Calculated properties

According to r2SCAN+rVV10, tolbachite (CuCl2) has a maximum phonon frequency of 326 1/cm, a mean vibrational frequency of 177 1/cm, an equivalent Debye temperature for the first phonon frequency moment of 340 K, a maximum phonon gap of 38 1/cm, a ZPE of 32.9 meV per atom and a gravimetric heat capacity at constant volume (298 K) of 0.516 J/(g K).
According to r2SCAN + spin-orbit coupling, n-type carriers in Ag3PO4 in I-42m, No. 121 (remark: The undoped crystal's own electrons and holes change the coefficient by 10 μV/K or more up to 10¹⁸ per cm³ at 600 K and up to 10¹⁹ at 900 K, and the second set's often at heavier doping and lower temperature too. Those values hang on the gap, and on giving electrons and holes the same relaxation time. r2SCAN usually makes a gap too narrow. HSE06 gives these bands a gap of 1.64 eV) has a thermoelectric power (TEP) at 900 K with doping of 1e+18 per cubic centimetre of -172 uV/K, a thermoelectric power (TEP) at 900 K with doping of 1e+19 per cubic centimetre of -205 uV/K and a thermoelectric power (TEP) at 900 K with doping of 1e+20 per cubic centimetre of -144 uV/K.
At the DFT-r2SCAN level, fluorite CdF2 in Fm-3m shows a square root of the per-axis mean-square displacement (MSD) of Cd at 0 K of 0.037 angstrom and a square root of the per-axis mean-square displacement (MSD) of F at 0 K of 0.062 angstrom.
According to DFT-r2SCAN, Be3P2 in P42/nmc, No. 137 (at 300 K) has a median mean free path of heat carriers of 53 nm, a median phonon group velocity (heat-carrying modes) of 4.7 km s⁻¹ and a τ_median of heat-conducting phonons of 9.9 ps.
At the DFT-r2SCAN level, CuMgAs2O7 in P21/c, No. 14 shows a phonon free energy Fph(50 K) of 75 meV per atom, a phonon free energy Fph(100 K) of 74 meV per atom, a phonon free energy Fph(200 K) of 65 meV per atom, a phonon free energy Fph(298 K) of 49 meV per atom, a phonon free energy Fph(600 K) of -34 meV per atom and a phonon free energy Fph(1000 K) of -199 meV per atom.
At the r2SCAN+rVV10 level, InSe3 in P1, No. 1 shows a mean In on-site force constant of 134 N/m and a mean Se on-site force constant of 109 N/m.
According to PBEsol + spin-orbit coupling, HfPdAs in P-62m, No. 189 has a Tc assuming an effective Coulomb repulsion μ* of 0.10 of 2.3 K and a Tc assuming an effective Coulomb repulsion μ* of 0.16 of 0.91 K.
At the r2SCAN + spin-orbit coupling level, p-type conduction in ordered CuAlSe0.5S1.5 in C2, No. 5 shows a maximum PF/τ at 300 K of 10 ×10¹⁰ W/(m K² s), a maximum PF/τ at 600 K of 31 ×10¹⁰ W/(m K² s) and a maximum PF/τ at 900 K of 44 ×10¹⁰ W/(m K² s).